Calculated properties

| compound | space group | case | theory | remark | result |
|---|---|---|---|---|---|
| Sc2GaAl2N5 | R3m | - | DFT-PBEsol | - | CBM effective mass 0.42 m_0 |
| CsRb<sub>2</sub>NbSe<sub>3</sub>Te | Cm | - | HISS | - | volume 40 A^3/atom |
| BaAg<sub>2</sub>NbS<sub>4</sub> (barium silver niobium sulfide) | I222 | - | MACE-MPA-0 (machine-learned potential) | doubtful: it relaxed to a cell whose proportions differ from the given one's by over 8% | volume 25 A^3/atom |
| Ti<sub>2</sub>Cr intermetallic | Cmcm | at 8 GPa | DFT-r2SCAN | - | longest center-to-vertex distance in the Ti coordination polyhedron 3.024 Å; (V − V<sub>0</sub>)/V<sub>0</sub> -5.143 % |
| In<sub>2</sub>Al<sub>5</sub>As<sub>5</sub>Bi<sub>2</sub> | R3m | - | DFT-PBEsol | - | volume 27 A^3/atom |
| Li<sub>2</sub>CuRh<sub>3</sub>S<sub>6</sub> (lithium copper rhodium sulfide) | R-3 | - | DFT-r2SCAN | doubtful: the cell and its end members may not have kept one structure | mixing enthalpy with respect to P-3m1 LiRhS<sub>2</sub> and P-3m1 CuRhS<sub>2</sub> 2.593 meV/atom |
| Sc<sub>2</sub>In<sub>3</sub>N<sub>5</sub> (scandium indium nitride) | Imm2 | - | DFT-r2SCAN | without LO-TO splitting | top zone-centre optical mode 628 cm⁻¹ |
| LiGaGeSeS3 | P1 | - | DFT (LDA) | doubtful | orientationally averaged effective hole mass (harmonic average) 0.634 m_0 |